DFT results

r2SCAN+SOC gives a Zr-on-Ti substitution (Zr_{Ti}) in γ-CuTi-type TiAg (1/16 substitution) a density of states N(E) averaged over approximately E_F ± 0.4 eV of 0.520 states/eV per atom.
DFT-HSE06 predicts that the (10-10) surface of Ta2AlC MAX phase [P63/mmc] (13.3 Å film) has a calculated band gap of 0.0 eV. In the lab, bulk Ta2AlC (211 MAX phase, P63/mmc) shows a band gap of 0 eV (a metal, no gap).